First-principles data

Mg$_{5}$Au$_{4}$ (P6$_{3}$/mcm)
functional: r²SCAN
absorptive part of the interband relative permittivity at 0.5 eV: 108
absorptive part of the interband relative permittivity at 0.75 eV: 80
absorptive part of the interband relative permittivity at 1 eV: 69
absorptive part of the interband relative permittivity at 1.25 eV: 44
absorptive part of the interband relative permittivity at 1.5 eV: 24
absorptive part of the interband relative permittivity at 2 eV: 12

Nb6RuIn (Pm-3)
functional: r²SCAN
absorptive part of the interband relative permittivity at 0.5 eV: 106
absorptive part of the interband relative permittivity at 0.75 eV: 64
absorptive part of the interband relative permittivity at 1 eV: 58
absorptive part of the interband relative permittivity at 1.25 eV: 67
absorptive part of the interband relative permittivity at 1.5 eV: 59
absorptive part of the interband relative permittivity at 2 eV: 29

SrPt$_{4}$ZnSb (R$\bar{3}$)
functional: r²SCAN
absorptive part of the interband relative permittivity at 3 eV: 13
absorptive part of the interband relative permittivity at 5 eV: 6.3

Hf$_{2}$RhZn (P4/mmm)
functional: r²SCAN
absorptive part of the interband relative permittivity at 0.5 eV: 34
absorptive part of the interband relative permittivity at 0.75 eV: 29
absorptive part of the interband relative permittivity at 1 eV: 41
absorptive part of the interband relative permittivity at 1.25 eV: 34
absorptive part of the interband relative permittivity at 1.5 eV: 23
absorptive part of the interband relative permittivity at 2 eV: 20

CuInS$_{2}$ (R3m)
functional: r²SCAN
absorptive part of the interband relative permittivity at 0.5 eV: 5.8
absorptive part of the interband relative permittivity at 0.75 eV: 2.6
absorptive part of the interband relative permittivity at 1 eV: 1.9
absorptive part of the interband relative permittivity at 1.25 eV: 2.3
absorptive part of the interband relative permittivity at 1.5 eV: 2.4
absorptive part of the interband relative permittivity at 2 eV: 4.1

Hf$_{2}$TaInC$_{2}$ (P6$_{3}$/mmc)
functional: r²SCAN
absorptive part of the interband relative permittivity at 0.5 eV: 36
absorptive part of the interband relative permittivity at 0.75 eV: 27
absorptive part of the interband relative permittivity at 1 eV: 26
absorptive part of the interband relative permittivity at 1.25 eV: 26
absorptive part of the interband relative permittivity at 1.5 eV: 26
absorptive part of the interband relative permittivity at 2 eV: 23

CoNiAl2 (P4/mmm)
functional: r²SCAN
absorptive part of the interband relative permittivity at 0.5 eV: 13
absorptive part of the interband relative permittivity at 0.75 eV: 8.8
absorptive part of the interband relative permittivity at 1 eV: 8.2
absorptive part of the interband relative permittivity at 1.25 eV: 7.4
absorptive part of the interband relative permittivity at 1.5 eV: 8.8
absorptive part of the interband relative permittivity at 2 eV: 11

YNb$_{2}$Pd$_{9}$ (I4/mmm)
functional: r²SCAN
absorptive part of the interband relative permittivity at 0.5 eV: 22
absorptive part of the interband relative permittivity at 0.75 eV: 28
absorptive part of the interband relative permittivity at 1 eV: 21
absorptive part of the interband relative permittivity at 1.25 eV: 22
absorptive part of the interband relative permittivity at 1.5 eV: 28
absorptive part of the interband relative permittivity at 2 eV: 28

Zr$_{3}$RhIr$_{2}$Ga$_{3}$ (P$\bar{6}$2m)
functional: r²SCAN
absorptive part of the interband relative permittivity at 3 eV: 18
absorptive part of the interband relative permittivity at 5 eV: 12

YbRu$_{2}$Al$_{10}$ (Cmcm)
functional: r²SCAN
absorptive part of the interband relative permittivity at 0.5 eV: 60
absorptive part of the interband relative permittivity at 0.75 eV: 36
absorptive part of the interband relative permittivity at 1 eV: 27
absorptive part of the interband relative permittivity at 1.25 eV: 28
absorptive part of the interband relative permittivity at 1.5 eV: 24
absorptive part of the interband relative permittivity at 2 eV: 31

LaPd$_{4}$In$_{8}$ (I4/mmm)
functional: r²SCAN
absorptive part of the interband relative permittivity at 3 eV: 14
absorptive part of the interband relative permittivity at 5 eV: 7.6

Sr$_{2}$Pd$_{3}$Ga$_{5}$ (Ibam)
functional: r²SCAN
absorptive part of the interband relative permittivity at 0.5 eV: 92
absorptive part of the interband relative permittivity at 0.75 eV: 62
absorptive part of the interband relative permittivity at 1 eV: 43
absorptive part of the interband relative permittivity at 1.25 eV: 34
absorptive part of the interband relative permittivity at 1.5 eV: 24
absorptive part of the interband relative permittivity at 2 eV: 11